Computed values

GW (G0W0@r²SCAN) predicts that ZnGeN2 (I-42d) (start: r²SCAN) has a computed Eg of 3.2 eV. When ZnGeN2 (Pna21) is measured, the band gap is 3.4 eV (photoluminescence).
r²SCANh gives monoclinic Au2Ti5Sn17O48 (C2) a computed Eg of 1.3 eV.
hybrid DFT (HSE06) predicts that monoclinic Sr3In8SiI32 (C2/m) has a computed Eg of 2.1 eV.
hybrid DFT (HSE06) predicts that cubic NaBr (F-43m) has a computed Eg of 5.4 eV. In the lab, NaBr (rock-salt, Fm-3m) shows a band gap of 7.5 eV (approximate).
hybrid DFT (HSE06) gives orthorhombic Cs2NaAs (Cmcm) a computed Eg of 0.9 eV.
hybrid DFT (HSE06) predicts that trigonal Pb8Tb18MgI18 (P-3m1) (remark: 4f levels left out) has a computed Eg of 0.0 eV.
hybrid DFT (HSE06) predicts that orthorhombic EuSc22HfTe12S24 (Pmm2) has a computed Eg of 1.0 eV.
DD-r²SCANH with spin-orbit coupling predicts that cubic In2Ge2O7 has a computed Eg of 4.1 eV. As measured, In2Ge2O7 (C2/m) has a band gap of 4.43 eV.
DFT (r2SCAN) gives orthorhombic NaSr6Nb16O32 (Pmm2) a computed Eg of 0.0 eV.
r²SCAN+rVV10 predicts that orthorhombic AgRhTe4 (Cmcm) has a computed Eg of 0.0 eV.
optB86b-vdW predicts that hexagonal ordered In0.5Ga0.5Te (P-6m2) has a computed Eg of 0.2 eV.
DD-RSH-CAM with spin-orbit coupling gives Pb5ZrTi4O15 (Cmm2) a computed Eg of 3.8 eV.
r²SCAN+rVV10 predicts that monoclinic HfSn2O4 (P21/c) has a computed Eg of 1.0 eV.
hybrid DFT (HSE06) predicts that monoclinic Mg3Ta4O12F2 (C2/c) has a computed Eg of 5.8 eV.
G0W0 with spin-orbit coupling gives monoclinic Y2Se3 (C2/c) a computed Eg of 2.5 eV.
DFT (r2SCAN) predicts that BaSrGeO4 (Pnma) has a computed Eg of 4.8 eV.
hybrid DFT (HSE06) predicts that W2MoTe4 (P-1) has a computed Eg of 0.0 eV.
hybrid DFT (HSE06) gives monoclinic CuNb2F14 (C2) a computed Eg of 2.5 eV.
G0W0 with spin-orbit coupling predicts that trigonal Ca7Mg2Te4Se5 (P-3m1) has a computed Eg of 2.9 eV.
r²SCAN+rVV10 predicts that triclinic TlZn8Te6Se3 (P1) (no spin) has a computed Eg of 0.6 eV.
hybrid DFT (HSE06) gives Er2Ti2O7 pyrochlore (remark: 4f levels left out) a computed Eg of 4.5 eV.
DD-r²SCANH with spin-orbit coupling gives Sr2Ca3Si2N6 (C2/m) a computed Eg of 3.8 eV.
hybrid DFT (HSE06) gives OsC2O2IBr (Cc) a computed Eg of 3.1 eV.
DFT (r2SCAN) predicts that BiO2 (P21) has a computed Eg of 1.1 eV. In experiments on BiO2 (monoclinic, C2/c), the optical gap is 2.0 eV (powder, UV-Vis diffuse reflectance).